[HSE06 ΔSCF on r²SCAN+rVV10 geometries] aminated monoclinic HfO2(001) (bridging NH2: 3.8 nm⁻², bridging OH: 3.8 nm⁻²), surface Hf atom (bonded to 5 O and N, and to O of the adsorbate; 1.2 Å below the adsorbate-free surface's top heavy atom) beside intact adsorbed acetylacetone (enol), coverage 0.95 × 10¹⁴ cm⁻² (remark: its lab check passed, but had no case like this; the surface is metastable, as it has a lower form; at best metastable, as a reacted form is lower; less sure for a transition metal in a compound): ΔBE(Hf 4f7/2) vs. the substrate peak = -0.03 eV